Computed values

ordered SrAuP0.5As0.5(11-20) surface [P-6m2], 4.4 Å thick film | r2SCAN meta-GGA | ionization energy 3.7 eV
double perovskite Ca2AlTaO6(010) surface, 8.1 Å thick film | r2SCAN meta-GGA | ionization energy 6.1 eV
NiTaO4(110) surface [I41md], 11.6 Å thick film | DFT (PBEsol) | ionization energy 7.1 eV
Sr5CaO6(010) surface [C2/m], 16.1 Å thick film | r²SCAN+D3(BJ) | ionization energy 3.1 eV